Within optB86b-vdW on r2SCAN geometries, vacancy-mediated migration of iron in molybdenum hemicarbide (space group Pbcn) (on Mo's site, paired with a vacancy of Mo, axes a < c < b, rich limits set by the pure elements or spontaneous vacancies, ignoring other compounds) (remark: the same calculation in r2SCAN missed its lab check; diffusion in real samples may be far faster) is found to have an activation energy of diffusion with equilibrium vacancies (Mo-rich) of 5.01 eV and an activation energy of diffusion with equilibrium vacancies (C-rich) of 4.73 eV.